| compound | space group | case | functional | remark | result |
|---|---|---|---|---|---|
| bixbyite indium oxide | Ia3̄ | pair made of a gallium atom occupying an indium lattice site and a molybdenum atom occupying an indium lattice site, charge +1, spin 1, on the In site with 6 O at a mean 2.18 Å and the In site with 6 O at a mean 2.19 Å, about C1 symmetry, nucleus: Mo with 6 O at 2.00 to 2.17 Å, part of the defect and with the most spin | DD-PBE0 on HSE06 geometries | transition-metal guests' couplings missed their lab check; the orbital term is left out, and may be large | isotropic ⁹⁵Mo hyperfine coupling a 85.8 MHz; molybdenum-95 axial hyperfine coupling b (A∥ = a + 2b) -10.2 MHz |
| α-cristobalite SiO₂(101) slab terminated by 2.4 Me3SiO and 2.4 OH groups per nm² of surface | - | C atom (in a molecule with no bond to the surface; bonded to 3 H and C; one of 2 alike) of intact adsorbed 3-hexyne, θ = 0.61 nm⁻² | HSE06 ΔSCF on r²SCAN+rVV10 geometries | its lab check passed, but had no case like this; one of several forms of this termination; at best metastable, as a reacted form is lower | BE(C 1s) relative to E_vac of the surface prior to adsorption (single-line experimental calibration) 289.51 eV |
| single N atom inserted into amorphous Ru₇₂B₂₈ | - | mean across simulation cells, at the energetically most favorable site | DFT-r2SCAN | a most stable site has a host atom moved to another place, and a lower one may have been missed; a learned potential made the glass | closest host-atom distance from N 1.96 Å; nearest-neighbour count of N 5 |
| B₂H₆/chlorinated m-HfO₂(1̄11) with 2.3 terminal + 6.9 bridging Cl nm⁻² | - | molecular adsorption, coverage 0.76 nm⁻² | r²SCAN+rVV10 | not checked against measurements | ΔE_ads (negative means binding) -0.23 eV |
| clean GaN(101̄0) slab | - | F atom (bonded to W, and to Ga of the surface; F-W 2.07 Å, F-surface Ga 1.98 Å) of intact adsorbed WF6, θ = 1.01 nm⁻² | r²SCAN ΔSCF on r²SCAN+rVV10 geometries | not checked against measurements; partly dissociated, with a bond stretched by over 18% | ΔBE(F 1s) vs. F bonded to W in WF₆(g) -2.87 eV; initial-state contribution to the F 1s core-level shift relative to F bonded to W in gas-phase WF₆ -1.23 eV; final-state term of ΔBE(F 1s) vs. gas-phase WF₆ (reference F bonded to W) -1.64 eV |
| reaction Si₂Cl₆* → 2 SiCl₃* on Si-terminated NbSi₂(101̄2) precovered with 3.3 N(CH₃)₂ per nm² | - | surface cell area 1.53 nm² | harmonic transition-state theory on rev-vdW-DF2 | this method missed its lab check on clean surfaces' barriers; an adsorbed state may be short-lived; the surface itself rearranges; the layer rearranges into a higher form than its reference, and a lower one may exist; the search may have missed a lower arrangement of the layer; a lower path, on which other bonds change too, may exist; only an estimate, as no saddle converged; may be too fast, as any rise to the separated fragments isn't counted | log10 of the rate constant of the forward reaction in s⁻¹ at 200 °C -9.1; log10 of the rate constant of the forward reaction in s⁻¹ at 300 °C -5.6; log10 of the rate constant of the forward reaction in s⁻¹ at 400 °C -3.2 |
| indium gallium oxide (amorphous, 1 In per 5 Ga) | - | H atom (of a hydroxyl; nearest O at 0.970 and 2.09 Å; its O has Ga at 1.96 Å (which has 5 O), Ga at 2.20 Å (6 O), In at 2.34 Å (4 O)) at interstitial H (charge -1; as a hydroxyl; nearest metals Ga at 2.3 Å, Ga at 2.7 Å, Ga at 2.7 Å, Ga at 2.7 Å and In at 2.8 Å) | LAK on r²SCAN geometries | such values missed their lab check, which had only other elements; a learned potential made the glass; metals trap two of the electrons, and in HSE06 such forms are almost never as stable as charge +1; includes a lasting rearrangement of the glass | ²H NMR quadrupolar coupling parameter C_Q 0.282 MHz; ηQ 0.08 |
| SiH₃SiH₂SiH₂ on the Si/Ti-terminated (0001) surface of Ti₅Si₃ | - | - | rev-vdW-DF2 | the program warned about an electronic state; an adsorbate has partly split; some starts fell apart, so it may be short-lived | shortest adsorbate-to-substrate Si–Ti bond distance 2.54 Å; shortest adsorbate-surface Si-Si bond length 2.66 Å; shortest adsorbate-to-substrate H–Ti bond distance 1.86 Å; maximum Si-H bond length within the adsorbate 1.64 Å; longest intra-adsorbate Si-Si bond length 2.71 Å |
| indium gallium oxide (amorphous, 1 In per 2 Ga) | - | O atom (bonded to 1 In and 2 Ga at 1.89 to 2.11 Å) (the higher in coupling of 2 such), non-defective cell, melt-quench realization 5 | r²SCAN with semicore states | such values missed their lab check; a learned potential made the glass | ¹⁷O QCC (C_Q) 4.54 MHz |
| alpha-Al2O3 | R-3c | Cl on O's site next to F on O's site, charge +1, spin 1/2, about C1 symmetry, nucleus: Al with 4 O at 1.77 to 2.01 Å and 1 Cl at 2.18 Å, 2.56 Å from the atom with the most spin | r²SCAN on HSE06 geometries | this charge is never the stable one | spin density integrated over the atom's Voronoi cell 0.236 electrons |
| indium zinc oxide (amorphous, 1 In per 2 Zn) | - | Zn atom (bonded to 5 O; 3.86 Å from the defect) at interstitial H (charge -1; as a hydroxyl; nearest metals Zn at 2.2 Å, In at 2.5 Å, Zn at 2.5 Å, Zn at 2.6 Å and Zn at 2.7 Å) | DFT-r2SCAN | not checked against measurements; a learned potential made the glass; it may ionize in a larger cell; metals trap two of the electrons, and in HSE06 such forms are almost never as stable as charge +1; includes a lasting rearrangement of the glass; without the cell's charged background, about 0.2 eV higher per unit of positive charge; with the core hole its sign may differ | initial-state ΔBE(Zn 1s) vs. the Zn mean in the defect-free film -0.19 eV; initial-state Zn 1s core-level shift (CLS) from the same atom's binding energy in the pristine structure -0.02 eV |
| product complex for the gas-phase protonolysis reaction Co(CH₂CHCH₂)(CO)₃ + HI → CoI(CO)₃ + CH₃CHCH₂ | - | spin multiplicity 1 | ωB97X-D3(BJ) | - | Co–C distance (bond broken in the reaction) 2.08 Å; Mayer bond order of the reaction's scissile Co–C bond 1.21; H–I distance (bond broken in the reaction) 3.25 Å; Mayer bond order of the reaction's scissile H–I bond 0.00; Co–I distance (bond formed in the reaction) 2.56 Å; Co-I MBO (bond formed on reaction) 0.77 |
| hydroxylated rutile SnO₂(110) with 4.7 terminal and 4.7 bridging OH per nm², 2.3 OH per nm² of which were then replaced by Br | - | 1.29 nm² surface cell | HSE06//r²SCAN+rVV10 | sensitive to the slab's thickness | highest occupied state of the slab's upper half relative to the vacuum level -7.93 eV; LUMO level of the upper half of the slab relative to vacuum -5.46 eV |
| perovskite SrTiO3 with 2 Na for Sr and 1 O vacancy in 8 formula units | - | lowest arrangement found, stress-free, space group P1, pseudocubic axes a ≤ b ≤ c, single domain at 0 K and fixed strain | r²SCAN+rVV10 with PBEsol's Born charges and ε∞ | this method missed its lab check; a very soft mode makes the permittivity uncertain along one axis; the cell is polar, so this may be a frozen ferroelectric's response; its symmetry isn't settled; its force constants are noisier than usual; omits the quantum motion that keeps real SrTiO3 non-polar | lowest eigenvalue of ε(0) 93.3; principal static dielectric constant ε2 (ε1 ≤ ε2 ≤ ε3) 184; largest principal component of the total (electronic + ionic) static dielectric tensor 402 |
| gallium zinc oxide (amorphous, 1 Ga per 2 Zn) | - | O atom (of a hydroxyl; neighbours Zn at 2.06 Å (which has 4 O), Zn at 2.21 Å (4 O), Zn at 2.30 Å (5 O); H at 0.973 Å; 0.97 Å from the defect) at interstitial H (charge +1; as a hydroxyl; nearest metals Zn at 2.5 Å, Zn at 2.5 Å, Zn at 2.7 Å, Zn at 2.9 Å and Zn at 3.2 Å) | LAK with a full core hole on r²SCAN geometries | such values missed their lab check; a learned potential made the glass; includes a lasting rearrangement of the glass | O K-edge absorption onset shift relative to the same atom without the defect 1.59 eV; change in oxygen K-edge X-ray absorption centroid energy from that of the same atom without the defect 0.50 eV |
| reaction TaCp(CO)4* → TaCp(CO)3* + CO* on N-terminated ε-TaN(10-11) | - | - | RPBE//rev-vdW-DF2 | this method puts whole depositions too far uphill | reaction energy E_rxn, non-interacting separate adsorbates -1.70 eV |